Computed values

We ran PBEsol on r2SCAN geometries on Rh migration by the vacancy mechanism in AuAl2 (space group Fm-3m) (on Al's site, paired with a vacancy of Al) (remark: the same calculation in r2SCAN missed its lab check) and found that its activation energy of diffusion at a fixed vacancy concentration is 0.81 eV.

We ran r2SCAN on Cd diffusion by exchange with a vacancy in CoSi2 (space group Fm-3m) (Si-site substitutional–vacancy pair, vacancy also on the Si site) (remark: this method missed its lab check; a structure wasn't relaxed in its final electronic state) and found that its activation energy of diffusion at a fixed vacancy concentration is 0.86 eV.

When Ir diffusion by exchange with a vacancy in HfB2 (space group P6/mmm) (Hf-site substitutional–vacancy pair, vacancy also on the Hf site) is calculated with r2SCAN (remark: this method missed its lab check; may not be converged with the cell's size), the activation energy of diffusion at a fixed vacancy concentration is 4.47 eV.

When Ca diffusion by exchange with a vacancy in IrSi (space group Pnma) (at a Si lattice site with a paired Si vacancy, cell axes ordered b < a < c) is calculated with r2SCAN (remark: this method missed its lab check; the whole cell distorts, so it may depend on the cell's size; may not be converged with the cell's size; an upper bound), the activation energy of diffusion at a fixed vacancy concentration is 0.39 eV.

We ran RPBE on r2SCAN geometries on Au diffusion by exchange with a vacancy in MoN (space group Pnma) (on the Mo site, paired with a V_Mo, axes b < c < a) (remark: the same calculation in r2SCAN missed its lab check; the perfect host can distort, which makes this less sure; a structure wasn't relaxed in its final electronic state) and found that its activation energy of diffusion at a fixed vacancy concentration is 2.07 eV.

We ran RPBE on r2SCAN geometries on K diffusion by exchange with a vacancy in Nb4N3 (space group I4/mmm) (Nb-site substitutional–vacancy pair, vacancy also on the Nb site) (remark: the same calculation in r2SCAN missed its lab check) and found that its activation energy of diffusion at a fixed vacancy concentration is 3.26 eV.

We ran optB86b-vdW on r2SCAN geometries on Ni diffusion by exchange with a vacancy in ScAl (space group Pm-3m) (Sc-site substitutional–vacancy pair, vacancy also on the Sc site) (remark: the same calculation in r2SCAN missed its lab check; the whole cell distorts, so it may depend on the cell's size; may not be converged with the cell's size; an upper bound) and found that its activation energy of diffusion at a fixed vacancy concentration is 1.62 eV.

When Be migration by the vacancy mechanism in VN (space group P-6m2) (on N's site, paired with a vacancy of N) is calculated with PBEsol on r2SCAN geometries (remark: the same calculation in r2SCAN missed its lab check; a structure wasn't relaxed in its final electronic state), the activation energy of diffusion at a fixed vacancy concentration is 2.01 eV.